Simulation summary

| compound | theory | result |
|---|---|---|
| H in W with 100 ppm Hf at 315 °C | VASP (PBEsol) | binding energy to the trapping centre 0.212 eV; log10 of the effective diffusion coefficient in m² s⁻¹ -8.341; log10(K_S,app [mol/(m³ Pa^½)]) -7.42; decimal logarithm of the permeability coefficient Φ in mol s⁻¹ m⁻¹ Pa^(−½) -15.76 |
| H in Al doped with 2500 ppm Sc at T = 105 °C | Our DFT code (LDA) | binding energy to the trapping centre 0.302 eV; decimal logarithm of the permeability coefficient Φ in mol s⁻¹ m⁻¹ Pa^(−½) -15.69 |